LAK on r2SCAN geometries run on amorphous InGaZnO4 of low density (4.75 g/cm³), In atom (neighbours O at 2.06, 2.09, 2.11 and 2.12 Å; nearest metal Ga at 3.12 Å; 2.24 Å from the defect) at an O vacancy (charge +1; the missing O was bonded to 3 In; nearest metals In at 2.0 Å, In at 2.2 Å, In at 2.3 Å, Ga at 3.3 Å and Ga at 3.7 Å) (remark: a learned potential made the glass; this form is never the stable one in HSE06) finished: net s spin on the atom (in its PAW sphere) = 0.013 electrons, net p spin on the atom (in its PAW sphere) = 0.009 electrons, net d spin on the atom (in its PAW sphere) = 0.006 electrons